When a neutral Pt vacancy in L12 MnPt3 (Pm-3m) (32-atom cell) is calculated with PBEsol, the density of states within about 0.4 eV of the Fermi level is 0.865 states/eV per atom, the spin polarisation near the Fermi level is 30.50 % and the largest spin moment on one atom is 3.777 μB.
When a neutral missing Al atom (v_Al) (site 3 of 4) in indium aluminum nitride (InAl2N3) (P3m1, trigonal) (36-site supercell, all Δμ = 0 relative to the elemental phases) is calculated with PBEsol, the defect formation energy is 8.43 eV.
When Ga5P3As2 (R3m) is calculated with LDA, the mean electron mass is 0.05 m_e.
We ran r2SCAN on the (110) surface of LaNiSi (I41md) (4.4 Å film) and found that its surface energy is 1.19 J/m2.
When Pb substituting for Ga (site 1 of 3) in InGa3Al2As6 (P3m1) (1 in 12) is calculated with rSCAN (remark: doubtful: the moment doesn't fit the electron count, so bands are partly filled on this k-mesh), the net spin moment of the cell is 0.505 μB and the largest spin moment on one atom is 0.045 μB.
We ran LDA on a neutral missing W atom (v_W) in niobium tungsten selenide (NbWSe4) (P-6m2, hexagonal) (24 atoms/cell) and found that its density of states within about 0.4 eV of the Fermi level is 0.724 states/eV per atom.
When cobalt nickel silicide (CoNiSi4) (R-3m, rhombohedral) is calculated with LDA, the density of states within about 0.2 eV of the Fermi level is 0.185 states/eV per atom.
When niobium diboride (NbB2) (Cmmm, orthorhombic) is calculated with PBEsol, the volume is 9.1 Å³/atom.
When Ru substituting for Ni in Co3NiSi8 (Pm-3m) (1 in 4) is calculated with PW91 (remark: doubtful: it includes the strain energy of another functional's geometry), the substitution energy is 0.68 eV.
We ran LDA on ordered Ba0.5Sr0.5Cd (Fm-3m, cubic) and found that its density of states within about 0.4 eV of the Fermi level is 0.727 states/eV per atom, its highest zone-centre vibration of the computed cell is 103.3 cm⁻¹ and its energy of mixing from SrCd and BaCd in the Pm-3m structure is 3.519 meV/atom.
We ran SevenNet-l3i5 (machine-learned potential) on a neutral O self-interstitial (O_i) in ordered Mg0.75Zn0.25O (R-3m, rhombohedral) (32-site supercell, all Δμ = 0 relative to the elemental phases) and found that its defect formation energy is 2.48 eV.
We ran PBE+D3(BJ) on WMoSe3Te (P3m1, trigonal) and found that its lattice constant a is 3.332 Å and its lattice constant c is 25.99 Å.
When the (110) surface of GeSe2 (I-42d) (8.5 Å film) is calculated with PBE, the ionization energy is 6.11 eV.
We ran r2SCAN on cadmium mercury beryllium sulfide (CdHgBe2S4) (P3m1, trigonal) and found that its lattice constant a is 3.751 Å, its lattice constant c is 12.92 Å, its density is 4.844 g/cm³, its mean distance to the nearest neighbour is 2.243 Å and its mean distance from Be to its 4 nearest neighbours is 2.213 Å.
When a two-dimensional crystal of ordered Sb2Se1.5Te1.5 (Pm, monoclinic) (1-layer-thick film) is calculated with PET-OMat-S+D3(BJ) (machine-learned potential), the cleavage energy is 0.52 J/m2.
When a neutral Zr-on-Ti antisite (site 1 of 2) in ZrTi4N5 (C2/m) (30-atom cell, from the pure elements) is calculated with PET-OMat-S (machine-learned potential), the defect formation energy is 0.25 eV.